First-principles data

formula  symmetry  system  method  remark  result
CdSnSeO6  No. 149  -  LAK  doubtful  hole mass (harmonic mean over directions) 1.525 m_e
TiPdGe  P-62m  +1.2% biaxial strain in the (0001) plane  r2SCAN  -  density of states within about 0.2 eV of the Fermi level 0.402 states/eV per atom; energy relative to the unstrained cell 2.143 meV/atom; mean in-plane stress, positive in tension 2.046 GPa